Calculated properties

molybdenum(IV) telluride, 2D form, two monolayers stacked with a 180° twist, tellurium over hollow sites | DFT (r2SCAN) | ionization potential (IP): 5.0 eV
germanium carbide, 2D form, 2L, θ = 180°, C atop Ge | DFT (LDA) | ionization potential (IP): 5.2 eV
hafnium(IV) selenide, 2D form, double layer, interlayer rotation 180°, Se–Se eclipsed across the interface | optB86b-vdW | ionization potential (IP): 6.3 eV
WSeTe, 2D form, 2L, θ = 180°, Se atop Te | HSE06@PBE (remark: doubtful) | ionization potential (IP): 4.2 eV
AsSbSe2Te, 2D form, parallel-stacked bilayer, Se on top of As | PBE+D3 (remark: doubtful) | ionization potential (IP): 5.1 eV
plumbous bromide, 2D form, two monolayers in the same orientation, bromine above bromine | rev-vdW-DF2 | ionization potential (IP): 7.1 eV
indium(II) sulfide, 2D form, parallel-stacked bilayer, S on top of In | optB88-vdW | ionization potential (IP): 6.4 eV
lead monoselenide, 2D form, parallel-stacked bilayer, Pb on top of Se | rev-vdW-DF2 (remark: doubtful) | ionization potential (IP): 6.4 eV
SnZnTe2, 2D form | PBEsol+D3(BJ) (remark: doubtful) | ionization potential (IP): 5.7 eV
molybdenum(IV) selenide, 2D form, two monolayers in the same orientation, selenium above selenium | DFT (LDA) | ionization potential (IP): 5.5 eV
tungsten(IV) telluride, 2D form, parallel-stacked bilayer, Te on top of W | DFT (r2SCAN) (remark: doubtful) | ionization potential (IP): 4.8 eV
plumbous iodide, 2D form, double layer, interlayer rotation 180°, I–I eclipsed across the interface | PBE+D3(BJ) | ionization potential (IP): 6.2 eV